Simulation summary

At the r2SCAN+rVV10 level, CsCuHg₂Cl₈ (P1̄) shows an EFG tensor eigenvalue V_zz for Cs of 6.89 ×10²¹ V/m², an asymmetry parameter η of the Cs EFG tensor of 0.14, a magnitude of the Cs quadrupole coupling constant of 0.572 MHz, a max. NQR freq. (Cs) of 0.122 MHz, an EFG tensor eigenvalue V_zz for Cu of -14.9 ×10²¹ V/m² and an asymmetry parameter η of the Cu EFG tensor of 0.01.
At the r²SCAN level, K₂Ta₄O₁₁ (R3̄c) shows an EFG tensor eigenvalue V_zz for K of 0.64 ×10²¹ V/m², an asymmetry parameter η of the K EFG tensor of 0.00, a magnitude of the K quadrupole coupling constant of 0.931 MHz and a max. NQR freq. (K) of 0.465 MHz.
At the r2SCAN+rVV10 level, MgCdZn2Se4 (I-42m) shows an EFG tensor eigenvalue V_zz for Mg of -0.60 ×10²¹ V/m², an asymmetry parameter η of the Mg EFG tensor of 0.00, a magnitude of the Mg quadrupole coupling constant of 2.89 MHz, a max. NQR freq. (Mg) of 0.867 MHz, an EFG tensor eigenvalue V_zz for Cd of -2.00 ×10²¹ V/m² and an asymmetry parameter η of the Cd EFG tensor of 0.00.
At the r²SCAN level, Sc₃Ru₃GeP₂ (P6̄2m) shows an EFG tensor eigenvalue V_zz for Sc of -1.94 ×10²¹ V/m², an asymmetry parameter η of the Sc EFG tensor of 0.66, a magnitude of the Sc quadrupole coupling constant of 10.3 MHz, a max. NQR freq. (Sc) of 2.11 MHz, an EFG tensor eigenvalue V_zz for Ru of 3.83 ×10²¹ V/m² and an asymmetry parameter η of the Ru EFG tensor of 0.51.
According to r²SCAN, Y2In3 (Cmce) has an EFG tensor eigenvalue V_zz for Y of 1.98 ×10²¹ V/m² and an asymmetry parameter η of the Y EFG tensor of 0.28.
According to r2SCAN+rVV10, Tl2PbCeS4 (P2/m) has an EFG tensor eigenvalue V_zz for Pb of 5.20 ×10²¹ V/m² and an asymmetry parameter η of the Pb EFG tensor of 0.11.
According to r²SCAN, Y₂Pd₂Cu (Immm) has an EFG tensor eigenvalue V_zz for Cu of 6.01 ×10²¹ V/m², an asymmetry parameter η of the Cu EFG tensor of 0.50, a magnitude of the Cu quadrupole coupling constant of 31.9 MHz and a max. NQR freq. (Cu) of 16.6 MHz.
At the r²SCAN level, Ce₃ON₂ (Immm) shows an EFG tensor eigenvalue V_zz for O of -0.14 ×10²¹ V/m², an asymmetry parameter η of the O EFG tensor of 0.94, a magnitude of the O quadrupole coupling constant of 0.087 MHz, a max. NQR freq. (O) of 0.023 MHz, an EFG tensor eigenvalue V_zz for N of -0.11 ×10²¹ V/m² and an asymmetry parameter η of the N EFG tensor of 0.71.
At the r2SCAN+rVV10 level, Ho₂CdS₄ spinel shows an EFG tensor eigenvalue V_zz for Cd of 0.00 ×10²¹ V/m², an EFG tensor eigenvalue V_zz for S of 5.69 ×10²¹ V/m², an asymmetry parameter η of the S EFG tensor of 0.00, a magnitude of the S quadrupole coupling constant of 9.55 MHz and a max. NQR freq. (S) of 4.78 MHz.
At the r²SCAN level, DyZn₂ (Imma) shows an EFG tensor eigenvalue V_zz for Zn of 4.94 ×10²¹ V/m², an asymmetry parameter η of the Zn EFG tensor of 0.03, a magnitude of the Zn quadrupole coupling constant of 14.6 MHz and a max. NQR freq. (Zn) of 4.37 MHz.
According to r²SCAN, SrMgRu2O8 (P-3m1) has an EFG tensor eigenvalue V_zz for Sr of -12.4 ×10²¹ V/m², an asymmetry parameter η of the Sr EFG tensor of 0.01, a magnitude of the Sr quadrupole coupling constant of 91.4 MHz, a max. NQR freq. (Sr) of 15.2 MHz, an EFG tensor eigenvalue V_zz for Mg of -0.46 ×10²¹ V/m² and an asymmetry parameter η of the Mg EFG tensor of 0.01.
According to r2SCAN+U, KScPuCl₆ (P3̄1c) has an EFG tensor eigenvalue V_zz for K of -0.182 ×10²¹ V/m², an asymmetry parameter η of the K EFG tensor of 0.13, a magnitude of the K quadrupole coupling constant of 0.265 MHz, a max. NQR freq. (K) of 0.133 MHz, an EFG tensor eigenvalue V_zz for Sc of -0.81 ×10²¹ V/m² and an asymmetry parameter η of the Sc EFG tensor of 0.33.
At the r²SCAN level, LaMgPd₂Ga₂ (P3̄m1) shows an EFG tensor eigenvalue V_zz for La of 0.52 ×10²¹ V/m², an asymmetry parameter η of the La EFG tensor of 0.00, a magnitude of the La quadrupole coupling constant of 2.58 MHz, a max. NQR freq. (La) of 0.553 MHz, an EFG tensor eigenvalue V_zz for Mg of 1.81 ×10²¹ V/m² and an asymmetry parameter η of the Mg EFG tensor of 0.00.
According to r²SCAN, Pd₃Sn₂Sb (Cmcm) has an EFG tensor eigenvalue V_zz for Sn of 4.81 ×10²¹ V/m², an asymmetry parameter η of the Sn EFG tensor of 0.54, an EFG tensor eigenvalue V_zz for Sb of 2.76 ×10²¹ V/m², an asymmetry parameter η of the Sb EFG tensor of 0.29, a magnitude of the Sb quadrupole coupling constant of 36.3 MHz and a max. NQR freq. (Sb) of 10.7 MHz.
At the r²SCAN level, CaAg₃Sb₂ (Immm) shows an EFG tensor eigenvalue V_zz for Ca of 0.76 ×10²¹ V/m², an asymmetry parameter η of the Ca EFG tensor of 0.54, a magnitude of the Ca quadrupole coupling constant of 0.754 MHz and a max. NQR freq. (Ca) of 0.157 MHz.
According to r²SCAN, GdPa₂O₆ (Immm) has an EFG tensor eigenvalue V_zz for Gd of 1.18 ×10²¹ V/m², an asymmetry parameter η of the Gd EFG tensor of 0.41, a magnitude of the Gd quadrupole coupling constant of 36.2 MHz and a max. NQR freq. (Gd) of 18.6 MHz.
According to r²SCAN, UCu₄Ag (F4̄3m) has an EFG tensor eigenvalue V_zz for Cu of -4.69 ×10²¹ V/m², an asymmetry parameter η of the Cu EFG tensor of 0.05, a magnitude of the Cu quadrupole coupling constant of 25.0 MHz, a max. NQR freq. (Cu) of 12.5 MHz, an EFG tensor eigenvalue V_zz for Ag of 0.23 ×10²¹ V/m² and an asymmetry parameter η of the Ag EFG tensor of 0.63.
According to r2SCAN+rVV10, Ni₂SnSe₃ (R3̄m) has an EFG tensor eigenvalue V_zz for Sn of -8.70 ×10²¹ V/m², an asymmetry parameter η of the Sn EFG tensor of 0.00, an EFG tensor eigenvalue V_zz for Se of 4.32 ×10²¹ V/m² and an asymmetry parameter η of the Se EFG tensor of 0.57.
According to r²SCAN, Sr2RhCu3Ge4 (P-4m2) has an EFG tensor eigenvalue V_zz for Sr of -0.82 ×10²¹ V/m², an asymmetry parameter η of the Sr EFG tensor of 0.15, a magnitude of the Sr quadrupole coupling constant of 6.03 MHz and a max. NQR freq. (Sr) of 1.00 MHz.
According to r²SCAN, Nb12Sn3Ge (Pmmm) has an EFG tensor eigenvalue V_zz for Ge of -2.28 ×10²¹ V/m², an asymmetry parameter η of the Ge EFG tensor of 0.26, a magnitude of the Ge quadrupole coupling constant of 10.8 MHz and a max. NQR freq. (Ge) of 1.79 MHz.
According to r2SCAN+U, FeV(P2O7)2 (P1) has an EFG tensor eigenvalue V_zz for Fe of 1.60 ×10²¹ V/m², an asymmetry parameter η of the Fe EFG tensor of 0.35, an EFG tensor eigenvalue V_zz for V of -3.36 ×10²¹ V/m², an asymmetry parameter η of the V EFG tensor of 0.48, a magnitude of the V quadrupole coupling constant of 4.23 MHz and a max. NQR freq. (V) of 0.884 MHz.
According to r²SCAN, Ti₃Nb₂Ge₄ (Pnma) has an EFG tensor eigenvalue V_zz for Nb of 3.15 ×10²¹ V/m², an asymmetry parameter η of the Nb EFG tensor of 0.53, a magnitude of the Nb quadrupole coupling constant of 24.4 MHz and a max. NQR freq. (Nb) of 3.97 MHz.
At the r2SCAN+U level, Na₄PuO₅ (I4/m) shows an EFG tensor eigenvalue V_zz for Na of 1.39 ×10²¹ V/m², an asymmetry parameter η of the Na EFG tensor of 0.38, a magnitude of the Na quadrupole coupling constant of 3.50 MHz and a max. NQR freq. (Na) of 1.79 MHz.
According to r²SCAN, GaP₃O₉ (P2₁/c) has an EFG tensor eigenvalue V_zz for Ga of -0.93 ×10²¹ V/m², an asymmetry parameter η of the Ga EFG tensor of 0.47, a magnitude of the Ga quadrupole coupling constant of 3.84 MHz and a max. NQR freq. (Ga) of 1.99 MHz.
According to r²SCAN, Zr6TiRh5 (Immm) has an EFG tensor eigenvalue V_zz for Ti of -0.46 ×10²¹ V/m², an asymmetry parameter η of the Ti EFG tensor of 0.49, a magnitude of the Ti quadrupole coupling constant of 2.73 MHz and a max. NQR freq. (Ti) of 0.572 MHz.
At the r²SCAN level, Ac(HSO₄)₃ (P6₃) shows an EFG tensor eigenvalue V_zz for S of 4.65 ×10²¹ V/m², an asymmetry parameter η of the S EFG tensor of 0.16, a magnitude of the S quadrupole coupling constant of 7.80 MHz and a max. NQR freq. (S) of 3.91 MHz.
According to r2SCAN+rVV10, C₆H₆N₄O₃Pb (P2₁/c) has an EFG tensor eigenvalue V_zz for Pb of 7.59 ×10²¹ V/m² and an asymmetry parameter η of the Pb EFG tensor of 0.60.
At the r2SCAN+U level, VPO₄ (Pnma) shows an EFG tensor eigenvalue V_zz for V of 5.71 ×10²¹ V/m², an asymmetry parameter η of the V EFG tensor of 0.85, a magnitude of the V quadrupole coupling constant of 7.18 MHz, a max. NQR freq. (V) of 1.42 MHz, an EFG tensor eigenvalue V_zz for P of 2.11 ×10²¹ V/m² and an asymmetry parameter η of the P EFG tensor of 0.79.
At the r²SCAN level, ferroelectric NaNO₂ shows an EFG tensor eigenvalue V_zz for Na of -0.49 ×10²¹ V/m², an asymmetry parameter η of the Na EFG tensor of 0.01, a magnitude of the Na quadrupole coupling constant of 1.24 MHz, a max. NQR freq. (Na) of 0.620 MHz, an EFG tensor eigenvalue V_zz for N of -12.2 ×10²¹ V/m² and an asymmetry parameter η of the N EFG tensor of 0.36.
At the r2SCAN+U+rVV10 level, (NH4)2VOF4·H2O (P21/c) shows an EFG tensor eigenvalue V_zz for V of 4.81 ×10²¹ V/m², an asymmetry parameter η of the V EFG tensor of 0.12, a magnitude of the V quadrupole coupling constant of 6.04 MHz and a max. NQR freq. (V) of 1.29 MHz.
According to r²SCAN, Rh₂NbIn (I4/mmm) has an EFG tensor eigenvalue V_zz for Rh of -3.46 ×10²¹ V/m², an asymmetry parameter η of the Rh EFG tensor of 0.00, an EFG tensor eigenvalue V_zz for Nb of -0.10 ×10²¹ V/m², an asymmetry parameter η of the Nb EFG tensor of 0.00, a magnitude of the Nb quadrupole coupling constant of 0.789 MHz and a max. NQR freq. (Nb) of 0.132 MHz.
According to r2SCAN+rVV10, RaAg₂GeSe₄ (I222) has an EFG tensor eigenvalue V_zz for Ag of -13.9 ×10²¹ V/m², an asymmetry parameter η of the Ag EFG tensor of 0.32, an EFG tensor eigenvalue V_zz for Ra of -6.48 ×10²¹ V/m², an asymmetry parameter η of the Ra EFG tensor of 0.69, an EFG tensor eigenvalue V_zz for Ge of 0.94 ×10²¹ V/m² and an asymmetry parameter η of the Ge EFG tensor of 0.00.